Within r2SCAN+rVV10, the (0001) surface of Cs3Zr7BCl20 [R-3c] (ending in Cl over ZrCl7 (out of ZrCl12) and 3 Zr, from the bulk band edges) is found to have a conduction band minimum below the vacuum level of 4.5 eV.
Within r2SCAN, the (010) face of NiRh3V2 [Cmmm] (outermost layer NiRh, subsurface VRh) is found to have an electron work function of 4.5 eV.
Within r2SCAN, the (001) face of ordered RuSe0.5S1.5 [P21] (outermost layer SeS, subsurface 2 Ru) is found to have a specific surface energy of 1.1 J/m^2.
Interstitial mercury in ordered Mg0.25Hg0.75S [P-43m] was studied in r2SCAN+rVV10 with HSE06 band edges (remark: further charges may be stable), where its charge-state transition level (2+/+) referenced to the VBM equals 1.34 eV, its charge-state transition level (2+/+) under the CBM equals 0.02 eV, its charge-state transition level (+/0) referenced to the VBM equals 1.36 eV and its donor ionization energy (+/0) equals 0.01 eV.
Within r2SCAN with HSE06 band edges, N vacancy in MgGa2SiN4 [I-42m] is found to have a charge-state transition level (3+/2+) referenced to the VBM of 0.59 eV, a charge-state transition level (3+/2+) under the CBM of 3.61 eV, a charge-state transition level (2+/+) referenced to the VBM of 0.77 eV, a charge-state transition level (2+/+) under the CBM of 3.42 eV, a charge-state transition level (+/0) referenced to the VBM of 3.25 eV and a donor ionization energy (+/0) of 0.94 eV.
A carbon substitutional on oxygen in AsCuO4 [C2/m] (4i site at (0.44, 0, 0.14)) was studied in r2SCAN+rVV10 with HSE06 band edges (remark: further charges may be stable), where its charge-state transition level (2+/+) referenced to the VBM equals 1.15 eV, its charge-state transition level (2+/+) under the CBM equals 1.00 eV, its charge-state transition level (+/0) referenced to the VBM equals 1.80 eV and its donor ionization energy (+/0) equals 0.35 eV.
Interstitial oxygen in K2Zn(H2P2O7)2·2H2O [P-1] was studied in r2SCAN with HSE06 band edges, where its ZPL (e⁻ capture at q = -1) equals 3.81 eV, its d_FC (electron capture, initial charge state -1) equals 2.49 eV, its avg. phonon energy (e⁻ capture at q = -1) equals 96 meV, its classical barrier for nonradiative electron capture in the -1 charge state equals 0.18 eV, its E_em (radiative e⁻ capture, initial charge -1) equals 1.33 eV and its PL band width W(300 K) for electron capture by the -1 state equals 1.18 eV.
The (111) face of C8H10BaN2O7 [C2/c] (outermost layer 2 H (out of CH4O2), subsurface O, half a plane of H, CH2O2 (out of CH4O2) and H, from the bulk band edges) was studied in HSE06, where its ionization energy equals 7.2 eV.